DFT results

## CoMn3(PO4)4 [Pm]
r²SCAN+U results
net magnetic moment μ: 0.00 μB per atom